1. TiAlV2C4 [P-1], neutral V vacancy, 32-atom cell, from the pure elements: DFT (r2SCAN) E_f 7.07 eV
2. orthorhombic La2Pd4ZnAl3 intermetallic [C222, no. 21], neutral Zn-on-Al antisite defect (4-fold site), supercell size: 30 atoms, reference: pure elements: DFT (r2SCAN) E_f 0.48 eV